Q: What does OFR2 give for Zr<sub>4</sub>RhCu (space group Cmmm)?
A: The average DOS within approximately ±0.2 eV of the Fermi level is 0.578 states/eV per atom.

Q: What does EV93 give for CdLa<sub>2</sub>SiO<sub>6</sub> (space group R-3)?
A: The CBM effective mass is 0.98 m0.